DFT results

crystal  symmetry  system  functional  remark  result  observed
In2AlGaSb4  I-4  -  PBE+D3(BJ)  -  cell volume per atom 32.0 Å^3/atom  -
LiZn (001)  Fd-3m  8.9 Å film  DFT (LDA)  -  surface energy σ 1.06 J/m²  -
NbMoS4  P-6m2  -  r2SCAN+rVV10  -  electronic density of states near the Fermi level (within about 0.4 eV) 0.349 states/eV per atom  -
SnSSe  P3m1  2D sheet, 2 layers  HSE06@PBE  -  electron affinity (EA) 5.30 eV  -
Pd3Zn (0001)  P6_3/mmc  9.0 Å film  DFT-PBEsol  doubtful: it includes the strain energy of another functional's geometry  surface energy σ 1.54 J/m²  -
Nb2CAl  R-3m  -  MS2  -  electronic density of states near the Fermi level (within about 0.4 eV) 0.544 states/eV per atom  -
MnNi3Ti2O8  R-3m  -  rigid-ion Morse (force field)  -  Voigt–Reuss–Hill shear modulus 76.76 GPa; isotropic Young's modulus in the Voigt–Reuss–Hill (VRH) scheme 198.8 GPa; maximum zone-centre phonon frequency ω_max of the modelled cell 825.5 cm^-1; formation energy referenced to the Fd-3m phases of Ni2TiO4 and Mn2TiO4 9.497 meV per atom; Poisson's ratio (Hill) 0.295; polycrystalline longitudinal sound velocity 7.285 km/s  -
MgAg2La  Fm-3m  -  DFT-PBEsol  -  cell volume per atom 22.7 Å^3/atom  -
cubic lutetium dihydride  -  Y atom occupying a Lu lattice site (YLu), 1 in 8  DFT-PBEsol  -  electronic density of states near the Fermi level (within about 0.4 eV) 0.197 states/eV per atom  -
MoCo3  Pm-3m  (111) surface, 6.1 Å film  DFT-r2SCAN  doubtful: it includes the strain energy of another functional's geometry  surface energy σ 2.62 J/m²  -
TaNbGa6 (010)  C2/m  9.6 Å film  DFT-PBE  -  electronic density of states near the Fermi level (within about 0.2 eV) 0.466 states/eV per atom  -
Ga10AlSbP12  P1  -  DFT-r2SCAN  doubtful: it includes the strain energy of another functional's geometry  enthalpy of formation -0.40 eV atom⁻¹  -
MnSiSb2 (11-20)  P3m1  8.1 Å film  DFT (LDA)  -  vacuum work function 4.84 eV  -
FeB-type titanium monosilicide (100)  Pnma  9.7 Å film  DFT-PBEsol  -  electronic density of states near the Fermi level (within about 0.2 eV) 0.559 states/eV per atom  -
BiSb3Se2Te4  Cm  neutral Te vacancy (site 4 of 4), 30-atom cell  PBE+D3(BJ)  -  avg. 1NN radial relaxation around the defect (+ outward, − inward) -0.156 Å; maximum host-atom displacement Δr_max 0.240 Å  -
InSb (indium antimonide)  -  film, in (110) orientation,, about 12 Å thick, with As for the outermost Sb  DFT-PBEsol  -  ionisation energy 4.64 eV  -
InAuSb2  R3m  Sn atom occupying an In lattice site (SnIn), 1 in 7  LAK  doubtful: it includes the strain energy of another functional's geometry  substitutional energy -0.07 eV  -
BaCa2S3  P-3m1  -  DFT-PBEsol  -  cell volume per atom 25.4 Å^3/atom  -
Ge3SSeTe  Cm  -  DFT-PBEsol  -  lattice parameter a 7.043 Å; unit-cell parameter b 3.959 Å; c lattice constant 9.613 Å  -
Al3In5Ga2As4Sb6  Pm  -  DFT-r2SCAN  -  cell volume per atom 29.4 Å^3/atom  -
zincblende cadmium selenide (110)  F-43m  4.3 Å film  PBEsol+D3(BJ)  -  ionisation energy 5.76 eV  CdSe (phase not stated): ionisation energy = 6.62 eV (single crystal, (110) face, 1x1 surface)
MoSeTe  Cm  -  DFT (LDA)  doubtful: it includes the strain energy of another functional's geometry  enthalpy of formation -0.46 eV atom⁻¹  -
TaNb2C3  P2/m  neutral C vacancy (VC) (site 3 of 4), 24-atom cell  DFT-r2SCAN  -  avg. 1NN radial relaxation around the defect (+ outward, − inward) 0.043 Å; maximum host-atom displacement Δr_max 0.055 Å  -
Rb2S (rubidium sulfide)  Pnma  (010) facet, 10.1 Å film  SCAN  -  electron affinity (EA) 0.94 eV  -
Ta (tantalum)  Im-3m  (110) facet, 11.6 Å film  MACE-MPA-0 (machine-learned potential)  -  surface energy σ 2.21 J/m²  Ta (bcc, Im-3m): mean surface energy = 2.8 J/m²
rock-salt NbC  Fm-3m  (001) surface, 17.9 Å film  DFT (LDA)  -  electronic density of states near the Fermi level (within about 0.2 eV) 0.399 states/eV per atom  -
Sb2SeTe2  -  2D sheet, under +0.75% of biaxial strain in its plane  DFT-HSE06  -  computed largest spacing between adjacent energy levels near the Fermi level 1.097 eV; computed E_LUMO − E_HOMO 1.097 eV  -
ZrSnS4 (110)  Imma  7.6 Å film  HSE06@PBE  -  ionisation energy 6.69 eV  -
Bi4P4TeS5  P2/m  -  DFT-PBE  doubtful: it includes the strain energy of another functional's geometry  enthalpy of formation 0.15 eV atom⁻¹  -
Ir (iridium)  -  film, in (111) orientation,, about 11 Å thick, with Ru for the outermost Ir  DFT-PBEsol  -  vacuum work function 5.24 eV  -
WP (tungsten phosphide)  P-6m2  neutral W interstitial (W_i), 36-atom cell  DFT-PBEsol  doubtful: the result may have an error that comes from the set-up or the analysis  maximum host-atom displacement Δr_max 2.031 Å  -
Cd2Al3CrS8  R-3m  neutral S vacancy (VS) (next to 3 Al and 1 Cd), 28-atom cell  DFT-HSE06  -  computed largest spacing between adjacent energy levels near the Fermi level 1.310 eV; computed E_LUMO − E_HOMO 1.310 eV; net spin magnetization integrated over the cell 6 Bohr magnetons; largest local magnetic moment (spin contribution) 2.876 Bohr magnetons  -